Simulation summary

Formula; Symmetry; Method; Calculated smallest direct gap [eV]
MoIn2O6; P42/mnm, no. 136; PBEsol0; 2.918